compound; case; method; remark; lower bound on log10 of the ratio of uptake rates, Ru(0001) to ZrO2, at 150 °C; lower bound on log10 of the ratio of uptake rates, Ru(0001) to ZrO2, at 250 °C; lower bound on log10 of the ratio of uptake rates, Ru(0001) to ZrO2, at 350 °C; upper limit of log10 of the uptake rate on Ru(0001) over that on ZrO2 at 150 °C; upper limit of log10 of the uptake rate on Ru(0001) over that on ZrO2 at 250 °C; upper limit of log10 of the uptake rate on Ru(0001) over that on ZrO2 at 350 °C
bare Ru(0001) surface against a hydroxylated ZrO2(-111) surface of the monoclinic phase, with 4.5 bridging OH per nm²; "initial uptake of tricarbonyl(trimethylenemethane)ruthenium after the inhibitor acetylacetone (enol) (100 Pa; a layer with a one-molecule gap in each cell wherever it stays), precursor pressure at the surface 10 Pa"; transition-state theory on rev-vdW-DF2//r2SCAN+rVV10 (no better than guessing on published processes); "this method missed its lab check on sticking probabilities; first steps on ideal surfaces, not a film's selectivity; the limits are for a further step that takes 1 s or no time; this approach missed its lab check on selectivity; uptake on Ru(0001) is rough; uptake on ZrO2 may be too low"; 17.8; 14.3; 12.0; 22.5; 19.2; 16.1